First-principles data

LAK on r²SCAN geometries predicts that an O atom (neighbours Zn at 1.89 Å (which has 4 O), Zn at 2.00 Å (4 O), In at 2.11 Å (4 O), In at 2.35 Å (6 O); 3.77 Å from the defect) at an O vacancy holding one H (charge 0; as H on metal; the missing O was bonded to 2 In and 1 Zn; nearest metals In at 1.8 Å, Zn at 2.0 Å, In at 2.2 Å, In at 3.5 Å and Ga at 3.5 Å) in amorphous 4:2:3 indium-gallium-zinc oxide (remark: a learned potential made the glass; it may ionize in a larger cell; this form is never the stable one in HSE06) has a net s spin on the atom (in its PAW sphere) of 0.007 electrons and a net p spin on the atom (in its PAW sphere) of 0.064 electrons.

r²SCAN-D4//ωB97X-D3(BJ) gives the gas-phase dissociative ionization e⁻ + MgCl(OEt) → Mg(OEt) + Cl⁺ + 2 e⁻ (remark: not checked against measurements) a thermochemical threshold energy at 0 K of 17.75 eV.